Calculated properties

r2SCAN predicts that Co4Ga [I4/m] has a unscreened plasma energy of free electrons of 6.59 eV, a least unscreened plasma energy over polarisations of 6.49 eV, a lowest plasmon of 18.35 eV, a plasmonic quality −ε1/ε2 at 633 nm of 0.52, a sunlight absorbed by an opaque piece of 32 % and a daylight through a 10 nm film of 26 %.
r2SCAN gives half-Heusler MgCuBi [F-43m] a unscreened plasma energy of free electrons of 3.31 eV, a lowest plasmon of 13.58 eV, a sunlight absorbed by an opaque piece of 50 %, a daylight through a 10 nm film of 21 % and a mean interband ε2 from 800 to 2500 nm of 10.